hexafluoroacetylacetone (enol) adsorbed on bare Cu(111), coverage 1.14 per nm², intact
functional: r²SCAN+rVV10
shortest bond from adsorbate C to surface Cu: 2.05 Å
shortest bond from adsorbate O to surface Cu: 2.06 Å
largest change in C-O bond length on adsorption: 0.132 Å
largest change in C-C bond length on adsorption: 0.109 Å
largest change in C-F bond length on adsorption: 0.026 Å